Computed values

- bare Al(111), Cl atom (in Cl3Si; bonded to Si; one of 2 alike) of reacted SiCl4 (split into Cl3Si (on Al) and Cl (on Al)), coverage 0.91 per nm²: PBEsol ΔSCF on r2SCAN+rVV10 geometries (remark: not checked against measurements; other products may be lower) Cl 2p3/2 CLS vs. Si-bonded Cl in gas-phase SiCl4 (WF of the adsorbate-free surface added) -3.26 eV